First-principles data

Q: What does LAK on r2SCAN geometries give for a Ga atom (neighbours O at 1.85, 1.88, 1.91 and 1.97 Å; nearest metal Ga at 3.08 Å; 3.93 Å from the defect) at an O vacancy (charge +1; the missing O was bonded to 3 Ga; nearest metals Ga at 1.6 Å, Ga at 1.8 Å, Ga at 1.9 Å, Ga at 3.3 Å and Zn at 3.5 Å) in a-GaZnO (Ga:Zn = 2:1) (remark: a learned potential made the glass; it may ionize in a larger cell; this form is never the stable one in HSE06)?
A: The s-channel spin population in the atom's projector augmented-wave sphere is 0.011 electrons, the p spin population ρ_p inside the atom's PAW sphere is 0.006 electrons and the l = 2 spin population in the atom's PAW augmentation sphere is 0.000 electrons.

Task: estimate the HSE06 ΔSCF on r2SCAN+rVV10 geometries result for a C atom (in C6H6N; bonded to N and 2 C) of the adsorbed product of the step OH* + aniline → NHPh* + H2O on hydroxylated monoclinic HfO2(-111), with 2.3 terminal OH and 2.3 bridging OH per nm² (coverage 0.76 per nm²) (remark: its lab check passed, but had no case like this; the product may have lower forms).
Answer: binding energy E_b of the carbon 1s level with respect to the vacuum level of the surface without adsorbates (calibrated to one measured line) 290.54 eV